Computed values

When BaCdOPo (P6_3mc) is calculated with HSE06, the energy of formation is -1.5 eV/atom.
We ran PBEsol on an In_i^{0} center in Na3AuIn2 (Fd-3m) (24-atom cell, from the pure elements) and found that its defect formation energy is 0.7 eV.
We ran r2SCAN+rVV10 on a Ta_Mo^{0} center in Ta2MoSe4Te2 (P3m1) (36-atom cell, from the pure elements) (remark: doubtful: the cells may differ in a second way, such as a distortion that only some of them made, so their differences needn't come from the stated change) and found that its defect formation energy is -0.1 eV.
When an I_At center (site 1 of 4) in CdAt3 (C2) (1 in 24) is calculated with r2SCAN, the substitution energy is -0.1 eV.
When a Ga_Hg center in Mg2HgS3 (Fdd2) (1 in 4) is calculated with HSE06 (remark: doubtful: it includes the strain energy of another functional's geometry), the substitution energy is 0.3 eV.
We ran optB86b-vdW on an Au_Ru center in Nb6MoRu (I4/mmm) (1 in 4) and found that its density of states within about 0.4 eV of the Fermi level is 0.766 states/eV per atom.
When the (11-20) Sc4SnBiN2 surface (P-6m2) (8.3 Å film) is calculated with r2SCAN, the mean distance to the nearest neighbour is 2.355 Å, the distance between the film's outermost nuclei is 8.129 Å and the shortest distance between two atoms is 2.056 Å.
When the (010) Cs2LiSb surface (Cmcm) (8.7 Å film) is calculated with r2SCAN, the electron affinity is 0.9 eV.
We ran LDA on the (010) anticotunnite magnesium silicide surface (10.4 Å film) and found that its density of states within about 0.2 eV of the Fermi level is 0.244 states/eV per atom.
When TaW2Sn (Ama2) is calculated with r2SCAN-L, the calculated band gap is 0.0 eV.
When a V_F^{0} center in sodium hexafluoroiridate(IV) (P-31m) (27-atom cell, from the pure elements) is calculated with PBEsol, the defect formation energy is 4.1 eV.
We ran rMS-RPBEl on a two-dimensional structure of ordered PtS0.5Se1.5 (P2_1/m) (2 layers) and found that its calculated band gap is 0.8 eV.
We ran GFN1-xTB (tight binding) on a Li_i^{0} center in Ge5Si2C (Cm) (32-atom cell) and found that its density of states within about 0.4 eV of the Fermi level is 0.166 states/eV per atom.
When ScPt2Zn (I4/mmm) is calculated with r2SCAN, the lattice constant a is 4.103 Å and the lattice constant c is 7.427 Å.
We ran SevenNet-0 (machine-learned potential) on Sc3Pd2Ni (P-3m1) and found that its lowest optical phonon at the zone centre (negative if imaginary) is 35.40 cm⁻¹.
We ran PBEsol on the (010) Y3Pt2PdIn2Sn surface (Amm2) (6.6 Å film) (remark: doubtful) and found that its density of states within about 0.2 eV of the Fermi level is 0.940 states/eV per atom.